Computed values

| formula | symmetry | method | result |
|---|---|---|---|
| intermetallic MgMoOs2 | Fm-3m, no. 225 | HSE06, intrinsic part, bands filled at 300 K | spin Hall conductivity (HSE06) 281 ħ/e S/cm; SHC for spin along the spin-current direction (HSE06) 0 ħ/e S/cm |
| SnC2 (tin carbide) | Pa-3, no. 205 | r²SCAN | heat of formation 1.06 eV/atom |
| LiLu2AgMg8S12 | P1 | HSE06 | calculated Eg^dir 3.62 eV |
| GeNbOBr5 | Cm, no. 8 | r²SCAN | mean atomic volume 31.2 Å^3/atom |